Crystal & Space group & Functional & Mean O–neighbor distance (6 nearest neighbors) [Å] & Mean S–neighbor distance (6 nearest neighbors) [Å] \\
\hline
Ca6Ge2SO & C2/m & GGA-PBEsol & 2.391 & 2.651 \\